DFT results

K5AuC4N4 (space group R3m) | HSE06 with spin-orbit coupling | Rashba contribution to the spin texture at the conduction band edge (HSE06) 0.00 %
Ba3BiC3H3TeIF6 (space group P3) | HSE06 with spin-orbit coupling | Rashba contribution to the spin texture at the conduction band edge (HSE06) 100 % | uniaxial spin fraction at the CB edge (HSE06) 50 % | HSE06 overall share of conduction-band-edge spins along a single axis 50 % | valley splitting energy at the top of the valence band with the HSE06 hybrid functional 0.000 meV | difference between the minimum direct gap and the fundamental gap (HSE06+SOC) 0.03 eV